DFT results

At the a mean-field microkinetic model on rev-vdW-DF2 (worse than guessing on published processes) level, thermal ALD of Rh on Rh(111) from Rh(Me-amd)(CO)2, then O2, then H2 (doses: 10 Pa for 2 s then 100 Pa for 10 s then 100 Pa for 10 s, with 5 s purges, Me-amd: N,N'-dimethylacetamidinate) (remark: this model missed its lab check; depends on steps whose barriers are unknown; the model has no sink for the precursor's carbon, so any that stays limits growth; no growth of Rh, with solid C favoured; that may be false, as this functional puts deposition too far uphill; not yet steady) shows a net Rh loading per cycle at T = 100 °C of 0.055 atoms/nm².